Crystal & Space group & Method & Result \\
\hline
Tl$_{2}$ZnGeTe$_{4}$ & I$\bar{4}$2m & r²SCAN+rVV10 & mean Bader basin volume (Tl) 28.4 Å³; mean Bader basin volume (Zn) 16.3 Å³; mean Bader basin volume (Ge) 19.3 Å³; mean Bader basin volume (Te) 37.8 Å³ \\
Ca$_{2}$Au$_{3}$Ga$_{4}$Sn & P$\bar{4}$m2 & r²SCAN & mean Bader basin volume (Ca) 14.7 Å³; mean Bader basin volume (Au) 27.8 Å³; mean Bader basin volume (Ga) 17.9 Å³; mean Bader basin volume (Sn) 24.3 Å³ \\
ZrNiH & Cmcm & r²SCAN & mean Bader basin volume (Zr) 13.1 Å³; mean Bader basin volume (Ni) 15.6 Å³; mean Bader basin volume (H) 5.6 Å³ \\
NaLiBa2Cl6 & P21/c & r²SCAN+rVV10 & mean Bader basin volume (Na) 8.4 Å³; mean Bader basin volume (Li) 3.6 Å³; mean Bader basin volume (Ba) 26.1 Å³; mean Bader basin volume (Cl) 31.7 Å³ \\